First-principles data

PBE0-D3(BJ)//ωB97X-D3(BJ) predicts that the gas-phase dissociative ionization e⁻ + HfCpCl3 → HfCl3 + Cp⁺ + 2 e⁻ (remark: not checked against measurements) has a thermochemical threshold E_th(0 K) of 12.69 eV.

PBEsol ΔSCF on r2SCAN geometries gives Al on Ga's site next to a vacancy of O in InGaZnO4 (P2/m) (Ga and Zn ordered in rows, charge +2, on the O site with 1 Ga at 1.94 Å and 3 In at 2.21 to 2.23 Å, atom: In with 5 O at 2.10 to 2.20 Å, 2.4 Å from the defect) (remark: such values missed their lab check, which had only other elements) an In 3d binding energy shift with respect to the corresponding site in the pristine bulk of 0.90 eV and a ΔE_B(In 3d) relative to the perfect-crystal In site average of 0.92 eV.

PBE0-D3(BJ) predicts that the gas-phase reaction V(SiH3)Cl3 → VCl3 + SiH3 has a V-Si bond length to the leaving ligand in the reactant of 2.475 Å, a sum of Wiberg-Mayer bond orders to the leaving ligand of 0.89, a k_rel (relaxed force constant) of the bond undergoing dissociation of 121 N/m, a total Bader charge of the departing ligand in the reactant complex of 0.08 e and a D_e (frozen fragment geometries) of 144 kJ mol⁻¹.

ωB97M-V//ωB97X-D3(BJ) gives gaseous C4H3F4 (SMILES F[C]1CC(F)C1(F)F) (remark: not checked against measurements) a first adiabatic ionization energy of 8.49 eV.

transition-state theory with Eckart tunneling on PBE0-D3(BJ)//ωB97X-D3(BJ) gives the gas-phase reaction Al(CH3)3 + SiCl(OSiH3)3 → Al(CH3)2Cl + Si(CH3)(OSiH3)3 (second reactant: a molecular model of a chloride; surface modeled: silica) (remark: not checked against measurements) a log₁₀ of the second-order rate constant (cm³ molecule⁻¹ s⁻¹) in the infinite-pressure limit at 100 °C of -26.8, a log₁₀ of the second-order rate constant (cm³ molecule⁻¹ s⁻¹) in the infinite-pressure limit at 200 °C of -24.6, a log₁₀ of the second-order rate constant (cm³ molecule⁻¹ s⁻¹) in the infinite-pressure limit at 300 °C of -23.2 and a log₁₀ of the second-order rate constant (cm³ molecule⁻¹ s⁻¹) in the infinite-pressure limit at 400 °C of -22.1.

DFT (r2SCAN) gives interstitial O in amorphous In-Zn oxide (In:Zn = 1:3) (at a site where it rests at charge 0 as a peroxide ion, with O bonded to Zn at 2.07 Å, In at 2.28 Å, In at 2.41 Å, and O bonded to Zn at 2.05 Å, Zn at 2.10 Å, In at 2.22 Å, Fermi level at the conduction band minimum, against ½O2) (remark: a learned potential made the glass; not checked against measurements, and a related check on crystals missed; one site in one model) an E_f (q = -2) of -0.39 eV.

rev-vdW-DF2 gives SiHN(C(CH3)(NCH(CH3)2))(CH(CH3)2) adsorbed on Co/Si-terminated CoSi2(110) a net atoms-in-molecules (AIM) charge of the adsorbate of -0.89 e, a work function change upon adsorption at one adsorbate per 1.62 nm² of -0.89 eV and a wavenumber of the stiffest harmonic adsorbate mode of 3032 cm^-1.

PBEsol with a finer k-mesh on r2SCAN+rVV10 geometries predicts that a short-circuited Pt(111)/wurtzite Al0.67Sc0.33N(0001)/Pt(111) capacitor (single-domain film of 10 cation layers, minority cations ordered in zigzag chains, sharp interfaces, fcc Pt electrodes strained to the film lattice) (remark: the same calculation in r2SCAN+rVV10 missed its lab check; includes any change in the interface's bonding) has an electron barrier change ΔΦ_n upon polarization switching (away from the electrode minus toward it) of -0.30 eV.

B3LYP-D4/C-PCM with no outer waters gives aqueous [Pb(OH)2(H2O)2] (distorted seesaw, singlet) a largest harmonic vibrational wave number ν̃ of 3836 cm^-1.

rev-vdW-DF2 gives Ta(N(CH3)2)5(NH3) adsorbed on N-terminated ε-TaN(10-11) (remark: some starts fell apart, so it may be short-lived) a net atoms-in-molecules (AIM) charge of the adsorbate of -0.26 e, a work function change upon adsorption at one adsorbate per 1.96 nm² of -1.23 eV and a wavenumber of the stiffest harmonic adsorbate mode of 3473 cm^-1.

r2SCAN + T-matrix and Boltzmann transport predicts that P on the As site in zinc-blende gallium arsenide (F-43m, No. 216) (charge q = 0, n_def = 1×10²⁰ cm⁻³) (remark: this method missed its lab check) has a phonon thermal conductivity at 200 K of 57.3 W/(m K), a phonon thermal conductivity at 400 K of 27.5 W/(m K) and a phonon thermal conductivity at 600 K of 17.7 W/(m K).

transition-state theory on r2SCAN+rVV10 gives the reaction [C2H3O2]* + Hf(OtBu)4 → OtBu* + [C2H3O2]Hf(OtBu)3 (Hf(OtBu)4 = tetrakis(tert-butoxo)hafnium) at a full inhibitor layer of acetic acid (bound by AcOH + NH2* → C2H3O2* + NH3; 4.3 per nm²), less one molecule per cell, on NH2/NH-terminated amorphous Si3N4 (4.3 NH2/nm², 4.3 NH/nm²) (1.16 nm² slab cell, gas phase at 10 Pa) (remark: not checked against measurements; an unconfirmed saddle; crowded by its periodic images; its edge-sharing tetrahedra may be unusually reactive; one patch of a glass that a learned potential made; the slab has a lower form; with estimated vibrations) a log10 of the pre-exponential factor for the reaction from the adsorbed state in s⁻¹ at 250 °C of 13.1 and a log10 of the surface reaction rate constant relative to the adsorbed state, k in s⁻¹, T = 250 °C of -18.4.

CCSD(T)//ωB97X-D3(BJ) gives the gas-phase EI fragmentation TaH4 + e⁻ → [TaH3]⁺ + H + 2e⁻ (remark: not checked against measurements) a thermochemical threshold E_th(0 K) of 10.76 eV.

DFT (r2SCAN) gives zinc-blende SiC (3C, F-43m) with 3.7% Sb substitution on the C sublattice (1.8×10²¹ dopants/cm³) (periodic dopants in charge state q = 0, undoped lattice parameters from r2SCAN, w/o SOC) (remark: not checked against measurements) a dopant-induced CB edge shift (host-core reference) of -0.180 eV, an unfolded spectral weight of the conduction band minimum of 94 % and a Sb contribution to the conduction band minimum of 5.5 %.

r2SCAN+rVV10 on rescaled r2SCAN geometries gives an interstitial S atom in cubic Ir (iridium) (Fm-3m, No. 225) (at 1 bar S2, assuming no compound formation) (remark: not checked against measurements; the small cell strains the interstitial, raising its energy) a log10 of the equilibrium concentration of dissolved S in atoms per host atom at 100 °C of -65.1, a log10 of the equilibrium concentration of dissolved S in atoms per host atom at 400 °C of -38.5 and a log10 of the equilibrium concentration of dissolved S in atoms per host atom at 800 °C of -26.2.

DFT (r2SCAN) predicts that W self-diffusion along the Σ7 (321)[-111] symmetric tilt grain boundary in bcc W (remark: this method missed its lab check) has an activation energy for diffusion along [-111] (including any defect formation energy) of 3.04 eV, an activation energy for diffusion along [1-45] (including any defect formation energy) of 4.07 eV and a change in diffusion activation energy from bulk to boundary (direction of lowest activation energy) of -2.44 eV.

transition-state theory on optB88-vdW//r2SCAN+rVV10 gives the reaction Mo(PhEt)(PhEt·H)* + H2 → MoH(PhEt)* + PhEt·H2 on amorphous SiO2 with 4.1 OH per nm², carrying the product of O-H* + Mo(PhEt)2 → O-Mo(PhEt)(PhEt·H)* (1.45 nm² slab cell, gas phase at 10 Pa) (remark: not checked against measurements; a lower path may exist; one patch of a glass that a learned potential made; the precursor's own reaction is doubtful; the slab has a lower form; with estimated vibrations) a log10 of the site-normalized net reaction rate in s⁻¹ at 150 °C, with competing channels neglected of -13.7, a log10 of the site-normalized net reaction rate in s⁻¹ at 250 °C, with competing channels neglected of -9.6, a log10 of the site-normalized net reaction rate in s⁻¹ at 350 °C, with competing channels neglected of -6.8 and a log10 of the site-normalized net reaction rate in s⁻¹ at 450 °C, with competing channels neglected of -4.9.

ωB97M-V//ωB97X-D3(BJ) predicts that gaseous TeBr⁺ (cation of: tellurium monobromide) has a spin multiplicity of the ground state of 3.

DFT (r2SCAN) gives the coherent twin interface on the (111) plane in cubic C (carbon) (Fd-3m, No. 227) (at an electron carrier density n_e of 10×10^20 cm^-3) an expansion normal to the fault plane of 0.026 Å.

a mean-field microkinetic model on optB88-vdW//rev-vdW-DF2 (worse than guessing on published processes) predicts that Mo growth on Mo(321) by thermal ALD, half-cycle A: MoO2I2, half-cycle B: CH3OH (doses: 10 Pa for 2 s then 100 Pa for 10 s, with 5 s purges) (remark: this model missed its lab check; every site acts as a step edge in the model; saturation is unsure, as dense layers rebuild the surface; no growth of Mo, with solid MoO2 favoured; that may be false, as this functional puts deposition too far uphill; not yet steady) has a net number of Mo atoms deposited per unit area per cycle at 200 °C of 0.014 atoms/nm².

r2SCAN+rVV10 on rescaled r2SCAN geometries gives F migration by the interstitial mechanism in Pd2Si (P-62m) (remark: not checked against measurements) a classical migration barrier in the [001] direction (no zero-point correction) of 1.38 eV and a migration energy E_m along [001] including r2SCAN ZPE of 1.38 eV.

LAK on r2SCAN geometries predicts that the P42/mnm phase of SnO2 in which niobium substitutes for 2.08% of the tin atoms (5.7×10²⁰ dopants per cm³) (periodic dopants in charge state q = 0, undoped lattice parameters from r2SCAN, w/o SOC) (remark: not checked against measurements; dopant states pin the Fermi level, so the carrier count is an estimate) has a mean energy of the third-lowest Nb d level in the conduction band (above the valence band edge) of 3.84 eV, a bottom of the third-lowest Nb d level in the conduction band (above the valence band edge) of 3.68 eV, a top of the third-lowest Nb d level in the conduction band (above the valence band edge) of 3.92 eV, a filling of the third-lowest Nb d level in the conduction band of 0.0 % and a share on Nb of the third-lowest Nb d level in the conduction band of 69 %.

HSE06 on r2SCAN geometries gives a Ga atom (bonded to 4 O; 3.55 Å from the defect) at an O vacancy (charge +2; the missing O was bonded to 1 Ga and 3 Zn; nearest metals Ga at 2.5 Å, Zn at 2.6 Å, Zn at 2.7 Å, Zn at 2.8 Å and Ga at 3.6 Å) in amorphous GaZnO_x (Ga/Zn = 1/1) (remark: such values missed their lab check; a learned potential made the glass; includes a lasting rearrangement of the glass) a C_Q(⁷¹Ga) of 25.0 MHz.

DFT (LDA) predicts that monoclinic (P21/c) ZrO2 with Ca on 3.12% of the cation sites and Ta on 6.25% of the cation sites (stress-free, one quasi-random Zr29Ta2CaO64 cell) (remark: not checked against measurements) has an energy relative to the polar orthorhombic Pca2_1 phase of -37.4 meV per formula unit.

r2SCAN on r2SCAN+rVV10 geometries predicts that a Br atom (bonded to Al of the surface) of reacted SiBr4 (split into Br3Si (on Al and O) and Br (on Al)) on bare alpha-Al2O3 (0001) (surface coverage 0.73 nm⁻²) (remark: other products may be lower) has an initial-state Bader charge of Br (no core hole) of -0.83 e, a final-state Bader charge of Br, including the core-hole charge of 0.04 e and an extra electrons in the adsorbate's Bader volumes with the core hole relative to the ground state (overestimate of charge transfer) of 0.14.

DD-PBE0 gives a single N-for-O substitution in an amorphous oxide with cation composition In:Ga:Zn = 2:3:1 (on a fourfold O site with Ga (1.95, 2.12 Å) and In (2.13, 2.30 Å) neighbors in the pristine host, Fermi energy at the conduction band edge, with respect to ½N2 and ½O2) (remark: a learned potential made the glass; not checked against measurements, and a related check on crystals missed; one site in one model) an E_f (q = +1) of 6.02 eV and an E_f (q = -1) of 3.17 eV.

r2SCAN+rVV10 gives single Ni atom on free-standing monolayer 1H-WSe2 with one Se of the top layer substituted by O (at the energy maximum along the penetration reaction coordinate) a z (mid-plane of the sheet = 0) of 0.00 Å, an atoms-in-molecules (AIM) charge on Ni of 0.04 e, a μ_Ni (Hirshfeld) of 0.00 μB, a total magnetic moment of 0 μB, a shortest Ni-W distance of 2.23 Å and a shortest Ni-Se distance of 2.48 Å.

scalar-relativistic r2SCAN gives an isolated pair of neutral Ca and V atoms (lowest electronic state found, spin-unrestricted) a ⟨S²⟩ at 0.5 Å of 0.75, a ⟨S²⟩ at 0.6 Å of 0.75, a ⟨S²⟩ at 0.7 Å of 0.75, a ⟨S²⟩ at 0.8 Å of 0.75, a ⟨S²⟩ at 0.9 Å of 0.76 and a ⟨S²⟩ at 1 Å of 3.75.

DFT (r2SCAN) gives P63mc 4H-SiC with 2.08% Sb occupancy of the C sublattice (1.0×10²¹ cm⁻³) (periodically repeated neutral dopants, h site coordinated by 4 Si, r2SCAN lattice constants of the pristine host, site symmetry 3m, no SOC) (remark: the same calculation in HSE06 missed its lab check; another form is close in energy, and other methods may prefer it) a conduction-electron optical mass m_opt of 0.435 m₀ and an unscreened plasma frequency of 1.79 eV.

CCSD(T)//ωB97X-D3(BJ) predicts that the gas-phase fragmentation of Re(OH) into atomic rhenium and OH (remark: not checked against measurements; includes a large, rough spin-orbit shift) has a dissociation energy at 0 K of 3.42 eV.

LDA on r2SCAN+rVV10 geometries predicts that Sc on the Hf sublattice paired with a missing O atom at the 180° ferroelectric domain wall on (010) in polar orthorhombic (Pca2₁) Hf0.5Zr0.5O2 (Pbca-like DW, reversed tetragonal mode, in-register polar layers, c-layered cations, q = +1, pair at nonpolar parent positions (0, 0, 0) and (0.25, -0.25, 0.25), O site (CN = 3), A_DW = 53 Å² per pair, DW motion via the through-cation-plane O path) (remark: not checked against measurements) has a total barrier to moving the same area of domain wall with no defect present of 0.766 eV.

r2SCAN+rVV10 predicts that tetragonal (P42/nmc) HfO2 doped with 12.5 at.% Ti (cation basis) (unstressed, disorder represented by a single Hf28Ti4O64 quasirandom cell) (remark: not checked against measurements; the tetragonal cell is distorted, and is tetragonal only on average; the atoms moved further after the cell was relaxed, which leaves some stress) has a calculated VBM–CBM gap (counting any defect levels) of 3.6 eV.